Computed values

| compound | system | theory | remark | screening part of the defect-induced Ga 2p core-level shift (same atom, with vs. without the defect) [eV] |
|---|---|---|---|---|
| SiO2 on polar-face GaN | Ga atom (bonded to 2 O at 1.83 to 2.06 Å and 2 N at 1.90 Å; 2.0 Å from the defect's centre; 0.8 Å into the GaN from the interface at the Ga face (0001) of GaN) at an N vacancy (charge +3; 1.3 Å into the GaN from the interface at the Ga face (0001) of GaN) in a stack | PBEsol ΔSCF on HSE06 geometries | atoms' shifts narrowly missed their lab check; one small model of the interface; includes a wider rearrangement of the stack; atoms move off their sites | 0.01 |